Q: What does DFT (r2SCAN) give for Ca5Au2 (C2/c)?
A: The bulk modulus is 31 GPa.